PtPd8Sn2 (Immm) by MACE-MPA-0 (machine-learned potential) → B_0 146 GPa
helvine (Be₃Mn₄O₁₂SSi₃) by HSE06 (remark: not the ground state) → B_0 124 GPa [experiment: bulk modulus 111 GPa (helvite, single crystal, single-crystal compression)]
orthorhombic Ca₂CsH₈Rb₃ (#38) by MACE-MPA-0+D3(BJ) (machine-learned potential) → B_0 24 GPa
trigonal HfMoS₆Zr (#149) by r²SCAN+D3(BJ) → B_0 42 GPa
Zr4PdAg (P4/mmm) by PBEsol → B_0 124 GPa
tetragonal PtRh₄Ta₅ (#123) by MACE-MPA-0 (machine-learned potential) → B_0 239 GPa
tetragonal Cr₂O₈ScY (#119) by PBEsol → B_0 144 GPa
monoclinic Pt₂S₆Zr (#12) by SevenNet-l3i5+D3(BJ) (machine-learned potential) → B_0 55 GPa